Simulation summary

Compound  Symmetry  System  Theory  Lowest two-atom swap energy from a machine-learned potential (MLIP-relaxed cells, no DFT relaxation) [eV]  MLIP energy of the most stable alternative ordering relative to the crystal (smallest cells, or any cell if clearly below the crystal, relaxed with the MLIP but not DFT) [meV per atom]
LiMgTiTaO₆  R3  pair: Li Mg  a learned potential  -0.03  -3
W₄Al  I4/m  -  a learned potential  0.33  -29
K6Nb5V5O28  Cm  pair: Nb V  a learned potential  -0.22  -3
Fe2TiO5  Cmcm  pair: Fe Ti  a learned potential  -0.04  -7
Ti₃Ru₆AlSi₂  Immm  pair: Al Si  a learned potential  0.03  2
MgIn₄Te₄  R3̄m  pair: In Mg  a learned potential  -0.05  -4
BaLa₉Ge₂S₈  P4/nmm  pair: Ba La  a learned potential  -0.49  0.0